DFT results

Task: estimate the PET-OMat-S (machine-learned potential) result for tetragonal BNbO4 in I-4.
Answer: lowest optical-branch frequency at the BZ center (negative for an imaginary mode) 40.71 cm-1

Q: What does PBEsol give for rutile vanadium(IV) oxide?
A: The lowest optical-branch frequency at the BZ center (negative for an imaginary mode) is -245.7 cm-1.

Q: What does rVV10 give for orthorhombic stannous telluride in Pnma (at p = 1 GPa)?
A: The lowest optical-branch frequency at the BZ center (negative for an imaginary mode) is 16.95 cm-1.

Task: estimate the PET-OMat-S (machine-learned potential) result for monoclinic Ag2CdSiSeTe3 in Cm (under biaxial strain of -1.2% in the (100) plane).
Answer: lowest optical-branch frequency at the BZ center (negative for an imaginary mode) 27.18 cm-1

Task: estimate the r2SCAN result for monoclinic NaLiZrSe3 in C2/m (under biaxial strain of -0.8% in the (001) plane).
Answer: lowest optical-branch frequency at the BZ center (negative for an imaginary mode) 65.89 cm-1

Q: What does r2SCAN give for LaBiO2Se in I4mm?
A: The lowest optical-branch frequency at the BZ center (negative for an imaginary mode) is 62.54 cm-1.

Q: What does HSE06 give for trigonal BaSrPd2Zn2 in P-3m1?
A: The lowest optical-branch frequency at the BZ center (negative for an imaginary mode) is 59.49 cm-1.

Task: estimate the r2SCAN result for tetragonal InAl4P3As2 in I-4m2 (constrained to the InGa4P3As2 lattice).
Answer: lowest optical-branch frequency at the BZ center (negative for an imaginary mode) 58.59 cm-1

Task: estimate the PET-OMat-S (machine-learned potential) result for CuAlTe2 in I-42d (-1.6% biaxial strain in the (001) plane).
Answer: lowest optical-branch frequency at the BZ center (negative for an imaginary mode) 47.60 cm-1

Task: estimate the PET-OMat-S (machine-learned potential) result for tetragonal NbRh2Cu in P4/mmm.
Answer: lowest optical-branch frequency at the BZ center (negative for an imaginary mode) 129.7 cm-1

Task: estimate the HISS result for rhombohedral RaCaSe2 in R-3m (constrained to the RaPbSe2 lattice).
Answer: lowest optical-branch frequency at the BZ center (negative for an imaginary mode) 75.94 cm-1

Q: What does r2SCAN give for trigonal CaCo2O6 in P-31m?
A: The lowest optical-branch frequency at the BZ center (negative for an imaginary mode) is -304.9 cm-1.